DFT results

DFT (r2SCAN) run on the (43-73) twin boundary in hcp Ru (remark: not checked against measurements; a lower structure may exist; may depend on the cell's size) finished: W_sep = 5.16 J/m2
LAK run on Ni2Si in Pnma (remark: not checked against measurements) finished: ballistic conductance per unit area across the (111) plane = 0.651 ×10¹⁵ S/m², ⟨G/A⟩ in the ballistic limit, averaged over all plane normals = 0.642 ×10¹⁵ S/m²
DFT (r2SCAN) run on Y-substituted wurtzite AlN (16.7% cation-site substitution), biaxially strained (+1%) (0001) film, single Al₄₀Y₈N₄₈ SQS, coherent polarization reversal through the layered hexagonal phase finished: half the switched polarization along c = 114.9 μC/cm2
DFT-PBEsol run on RhAl in Pm3̄m, copper atoms randomly occupying aluminum lattice sites, 6.1 defects per 100 lattice sites, i.e. 12% of the Al sublattice finished: ρ_calc = 8.55 g/cc, volume dilatation referred to a perfect lattice of as many sites (uncertain by no less than 0.5 percentage points) = -0.5 %
ωB97X-D3(BJ) run on gaseous HfCl2(OMe)⁻, singlet, anion of: dichloro(methoxo)hafnium finished: zero-point energy = 1.160 eV, harmonic wavenumber of the lowest-frequency vibration = 31 cm⁻¹, largest harmonic wavenumber = 3058 cm⁻¹
HSE06 on r2SCAN geometries run on amorphous oxide of In and Zn in the atomic ratio 1:2, In atom (bonded to 5 O; to 6 O without the defect; 2.32 Å from the defect) at an O vacancy holding one H (charge +1; as H on metal; the missing O was bonded to 1 In and 3 Zn; nearest metals Zn at 1.6 Å, Zn at 2.3 Å, In at 2.3 Å, Zn at 2.9 Å and Zn at 3.6 Å) (remark: such values missed their lab check, which had only other elements; a learned potential made the glass; includes a lasting rearrangement of the glass; the sign means little, as η is near 1) finished: ¹¹⁵In nuclear quadrupole coupling constant (C_Q) = 299 MHz
r2SCAN+rVV10 run on vacancy-compensated La-doped Pca2₁ Hf₀.₅Zr₀.₅O₂, La on 6.25% of cation sites and vacancies on 1.56% of O sites, (111) thin film, in-plane biaxial strain -3%, one Hf₁₅Zr₁₅La₂O₆₃ quasirandom supercell, homogeneous ferroelectric switching along the polar/spacer layer-exchange path finished: transition-state cell volume normalized per cation site = 33.51 Å3, calculated energy gap (at the transition state) = 3.98 eV
r2SCAN ΔSCF on r2SCAN+rVV10 geometries run on (101) face of alpha-cristobalite SiO₂ carrying 4.9 hydroxyls per square nanometre as single silanols, N atom (in C4H12N2Sn; bonded to 2 C and Sn; accepting an H bond from O) of the adsorbed product of the step O-Sn(NMe2)3* + H → O-Sn(NMe2)2* + HNMe2 (earlier: Sn(NMe2)4 binds at O-H and loses NMe2 as HNMe2), θ = 0.61 nm⁻² (remark: its lab check passed, but had no case like this; the product may have lower forms) finished: N 1s XPS peak position on a binding-energy scale zeroed at the adsorbate-free surface's vacuum level and calibrated with one measured line = 403.76 eV
r2SCAN-D4//ωB97X-D3(BJ) run on unimolecular gas-phase decomposition of Rh(PF₃)₄ to Rh(PF₃)₃ + PF₃ (remark: not checked against measurements) finished: BDE(0 K) = 1.46 eV
LAK on r2SCAN geometries run on a-InGaZnO₄ cooled at a rate of 270 × 10¹² K/s, O atom (bonded to 3 In and 1 Ga; 2.80 Å from the defect) at an O vacancy holding two H (charge 0; as two H on metals; the missing O was bonded to 1 In, 1 Ga and 2 Zn; nearest metals Ga at 1.8 Å, Zn at 2.0 Å, In at 2.2 Å, Zn at 2.3 Å and In at 3.6 Å) (remark: such values missed their lab check; a learned potential made the glass) finished: C_Q (e²qQ/h) of ¹⁷O = 2.22 MHz
hybrid DFT (HSE06) run on diamond cubic Si in Fd3̄m, complex formed by a substitutional zinc atom and an iron interstitial, total magnetization (μB): 4 for q = 0, 3 for q = -1 finished: offset ΔQ of the potential energy curve minima for charge states 0 and -1 = 1.38 amu^½ Å, peak atomic displacement for the 0/-1 charge-state pair = 0.14 angstrom
r2SCAN+rVV10//rev-vdW-DF2 run on the reaction HfNBr* → HfN* + Br* on Hf/N-terminated HfN(100) (remark: this method puts whole depositions too far uphill; the program warned about an electronic state) finished: reaction energy E_rxn, non-interacting separate adsorbates = 0.40 eV
transition-state theory on RPBE with rev-vdW-DF2's prefactor run on single Cu adatom on bare Ti-terminated TiN(111) (remark: the same calculation in r2SCAN+rVV10 missed its lab check on barriers; the program warned about an electronic state; the slab's magnetism may be an artefact; only a scale, as the barrier is under 3 kT) finished: hopping rate per path in the easiest direction at 250 °C = 1.9e+11 s⁻¹, hopping rate per path in the easiest direction at 400 °C = 3.1e+11 s⁻¹
B2GP-PLYP-D3(BJ)//ωB97X-D3(BJ) run on NbF₅(CO) → NbF₄(CO) + F (gas phase) (remark: not checked against measurements) finished: BDE(0 K) = 5.28 eV
r2SCAN on HSE06 geometries run on zincite (ZnO), oxygen–zinc divacancy, charge +1, spin 1/2, about C1 symmetry, nucleus: O with 3 Zn at 1.88 to 1.90 Å, 3.48 Å from the atom with the most spin (remark: in a test radical the isotropic part was over 25% off the all-electron value) finished: ¹⁷O isotropic hyperfine coupling constant = -6.07 MHz, axial component of the ¹⁷O hyperfine tensor, (A∥ − A_iso)/2 = -7.10 MHz
CCSD(T)//ωB97X-D3(BJ) run on the gas-phase dissociation SiF2(SMe) → SiF2 + SMe (remark: not checked against measurements) finished: BDE(0 K) = 1.60 eV
r2SCAN+rVV10 run on adsorbate-free α-Al₂O₃(0001), gain peak (mostly the rock of CH3 bonded to N; the higher in wavenumber of 2 such) in the infrared difference spectrum (after less before, reacting groups only, field normal to the surface, 20 cm-1 line width) of the step SiMe3(NMe2) → SiMe3* + NMe2*, cell area 1.4 nm² (remark: not checked against measurements; the product may have lower forms) finished: IR intensity gain per cell, expressed as a single line of equal peak height = 27 km/mol
optB88-vdW//rev-vdW-DF2 run on the reaction Co(EtCp)2* + O* → Co(cyclo[C(CHCH3)CHCHCHCH])(EtCp)* + OH* on Co(0001) (remark: this method puts whole depositions too far uphill) finished: reaction energy E_rxn, non-interacting separate adsorbates = -0.19 eV
r2SCAN+rVV10//rev-vdW-DF2 run on dissociation of adsorbed Rh(CH₃NC(CH₃)NCH₂) into Rh* and CH₃NC(CH₃)NCH₂* on Rh(111) (remark: this method puts whole depositions too far uphill; the slab's lower magnetic state isn't used) finished: reaction energy E_rxn, non-interacting separate adsorbates = 0.07 eV
ωB97M-V//ωB97X-D3(BJ) run on the gas-phase dissociative ionization e⁻ + MnH(CO) → MnH⁺ + CO + 2 e⁻ (remark: not checked against measurements) finished: reaction threshold energy from thermochemistry at 0 K = 7.67 eV
harmonic transition-state theory on rev-vdW-DF2 run on CHCHCH* → CHCHC* + H* on the Al-terminated RuAl(100) surface (remark: this method missed its lab check on barriers) finished: decadic logarithm of the forward rate coefficient in s⁻¹ at 200 °C = -2.1, decadic logarithm of the forward rate coefficient in s⁻¹ at 300 °C = 0.6, decadic logarithm of the forward rate coefficient in s⁻¹ at 400 °C = 2.4, 300 °C reverse rate constant per site at unit coverages, log10(k/s⁻¹) = 6.6
ωB97M-V//ωB97X-D3(BJ) (ωB97X-V for some structures) run on homogeneous gas reaction MoOCl₄ + CH₃OH → Mo(CH₃O)(OH)Cl₄ (addition route) finished: quantum tunnelling correction factor at 100 °C from the Eckart model for the highest transition state = 3.2, quantum tunnelling correction factor at 200 °C from the Eckart model for the highest transition state = 2, quantum tunnelling correction factor at 300 °C from the Eckart model for the highest transition state = 1.6, quantum tunnelling correction factor at 400 °C from the Eckart model for the highest transition state = 1.4
optB88-vdW//rev-vdW-DF2 run on CCCHCHCHCHCHO(ads) → CHCHCHCHCHCC(ads) + O(ads) on the Cu(111) surface (remark: the same calculation in rev-vdW-DF2 missed its lab check) finished: activation energy from the adsorbed reactant = 1.66 eV
RPBE//rev-vdW-DF2 run on decomposition of adsorbed AlH to Al and H adatoms over aluminum-terminated Al₃Ta(110) finished: activation energy from the adsorbed reactant = 0.03 eV
r2SCAN-D4//rev-vdW-DF2 run on solid Al2(C12H22N2Si2)(Me)4 (C12H22N2Si2 has SMILES C[Si](C)(C)[N-]c1ccccc1[N-][Si](C)(C)C), molecular crystal, space group P2/c, Z = 2 in the primitive cell (remark: the same calculation in rev-vdW-DF2 missed its lab check on differences between like compounds) finished: ΔE_sub (static, no vibrations) = 108.9 kJ mol⁻¹, enthalpy of sublimation at 298 K, estimated as the static sublimation energy minus 2RT = 103.9 kJ mol⁻¹, van der Waals (D4) contribution to the static-lattice sublimation energy = 77.8 kJ mol⁻¹
RPBE//rev-vdW-DF2 run on reaction SiH3Cl* → SiH3* + Cl* on Si-terminated C54-TiSi2(111) precovered with 10.3 Cl per nm², surface cell area 1.36 nm² (remark: not checked against measurements; the surface itself rearranges; the layer rearranges into a lower form than its reference; the layer has a lower arrangement that the search missed; may include a further rebuilding of the surface) finished: reaction energy E_rxn, non-interacting separate adsorbates = 1.63 eV
ωB97X-D3(BJ) run on gaseous CoH(NH2)(CO)2(NO) (remark: spin-contaminated; a species has a lower, rearranged form) finished: dipole moment μ = 1.00 D
transition-state theory on HSE06-D3(BJ)//r2SCAN+rVV10 run on SiC (4H polytype, (0001) surface, one OH bound to each top Si), reaction Ru(tmm)(CO)3 → Ru(tmm)(CO)2* + CO (Ru(tmm)(CO)3 = tricarbonyl(trimethylenemethane)ruthenium), 10 Pa gas pressure, 0.98 nm² cell (remark: r2SCAN+rVV10 missed its lab check on sticking probabilities; a higher saddle may lie on the way; on the hexagonally stacked one of this polytype's two terraces) finished: log10 of the net rate per site in s⁻¹ at 150 °C, ignoring competing reactions = -16.4, log10 of the net rate per site in s⁻¹ at 250 °C, ignoring competing reactions = -13.3, log10 of the net rate per site in s⁻¹ at 350 °C, ignoring competing reactions = -11.1, log10 of the net rate per site in s⁻¹ at 450 °C, ignoring competing reactions = -9.5
HSE06//r2SCAN+rVV10 run on isolated Ag atom on a single MoS₂ layer (remark: the same calculation in r2SCAN+rVV10 missed its lab check on barriers) finished: Ea for hopping along the fast-diffusion direction = 0.048 eV
optB88-vdW//r2SCAN+rVV10 run on amorphous Si₃N₄ surface with 4.3 NH₂ nm⁻² and 4.3 NH nm⁻², tricarbonyl(1,3-cyclohexadiene)ruthenium adsorbed, 1.16 nm² supercell (remark: not checked against measurements; one patch of a glass that a learned potential made; the slab has a lower form) finished: molecular E_ads, negative for exothermic adsorption = -0.92 eV
transition-state theory on r2SCAN+rVV10 (no better than guessing on published processes) run on bare Mo(110) surface relative to amorphous SiO₂ with 4.1 OH nm⁻², initial uptake of Mo(CO)6 after the inhibitor 2,2,6,6-tetramethyl-3,5-heptanedione (enol) (100 Pa; a full layer wherever it stays), precursor partial pressure 10 Pa (remark: this method missed its lab check on sticking probabilities; first steps on ideal surfaces, not a film's selectivity; one patch of a glass that a learned potential made; the slab has a lower form; this approach missed its lab check on selectivity; uptake on Mo(110) is rough; uptake on SiO2 is rough) finished: log10 of the uptake rate ratio of Mo(110) to SiO₂ at 150 °C = 9.0, log10 of the uptake rate ratio of Mo(110) to SiO₂ at 250 °C = 14.9, log10 of the uptake rate ratio of Mo(110) to SiO₂ at 350 °C = 12.3
ωB97X-D3(BJ) run on gaseous HfCl4(NCMe)⁺, doublet, cation of: (acetonitrile)tetrachlorohafnium finished: zero-point energy = 1.419 eV